compound & space group & case & functional & μ(Ti) at the nearest site to the fault plane [μ_B] & m_Ti away from the fault (bulk-like site) [μ_B] \\
\hline
Au & Fm-3m & Ti on Au's site at the intrinsic stacking fault on (111) & r2SCAN & 0.72 & 0.68 \\